First-principles data

A surface Al atom (bonded to 3 O, and to C of the adsorbate; 0.3 Å above the adsorbate-free surface's top heavy atom) beside intact adsorbed BMe3 on Al2O3(0001) (α phase, clean surface) (coverage 0.73 per nm²) was studied in r2SCAN on r2SCAN+rVV10 geometries, where its Bader charge of Al (ground state) equals 2.47 e and its Bader charge of Al (with the core hole, counting its charge) equals 2.91 e.
Within r2SCAN on r2SCAN+rVV10 geometries, a surface Al atom (bonded to 9 Al, and to O of the adsorbate; 0.2 Å above the adsorbate-free surface's top heavy atom; one of 2 alike) beside intact adsorbed hexafluoroacetylacetone (enol) on uncovered (111) face of aluminum (coverage 0.91 per nm²) is found to have a Bader charge of Al (ground state) of 0.77 e, a Bader charge of Al (with the core hole, counting its charge) of -0.45 e and a range of the initial-state Al 2p3/2 shifts over the like atoms (highest less lowest) of 0.32 eV.
Within DFT (r2SCAN), an Al–Ag defect pair (Al(Zn)–Ag(Zn)) in B4 ZnO (charge 0, atom: Al with 4 O at 1.74 to 1.80 Å, part of the defect) is found to have a Bader charge of Al (ground state) of 2.47 e.
Within r2SCAN on r2SCAN+rVV10 geometries, a surface Al atom (bonded to 3 N, and to 2 F of the adsorbate; 1.6 Å below the adsorbate-free surface's top heavy atom) beside reacted WF6 (turned into F6OW (with O from the slab, on Al)) on AlN(10-10) fully covered with Al-OH and N-H groups (one OH per top Al, one H per top N) (coverage 1.08 per nm²) (remark: the surface is metastable, as it has a lower form; other products may be lower) is found to have a Bader charge of Al (ground state) of 2.46 e and a Bader charge of Al (with the core hole, counting its charge) of 2.82 e.
an excess Al atom in non-crystalline GeS2 (charge +3, mean over cells' lowest sites) was studied in DFT (r2SCAN) (remark: a learned potential made the glass; charge or spin leaves the guest in some cells; the guest binds to a flaw of the glass in some cells), where its Bader charge of Al equals 2.35 e and its net spin moment equals 0.0 μB.
An added Al atom (bonded to 1 O at 1.78 Å and 4 N at 1.93 to 2.23 Å; in the electrode's outer plane) at Al on Ta's site (in the electrode's outer plane) in a stack of amorphous HfO2 sandwiched between TaN(001) electrodes with 4.8 additional O atoms/nm² was studied in DFT (r2SCAN) (remark: one small model of the interface; the stack has a lower, rebuilt form), where its Bader charge of Al (ground state) equals 2.53 e.
Within DFT (r2SCAN), Al(i) migration in NiSi2 (nickel silicide) [Fm-3m] is found to have a Bader charge of Al (in the lowest state) of 2.19 e, a magnetic moment of Al (in the lowest state) of 0 μB, a relaxation volume (in the lowest state) of 19.0 Å³, a shortest Al-Ni distance (in the lowest state) of 2.37 Å and a shortest Al-Si distance (in the lowest state) of 2.57 Å.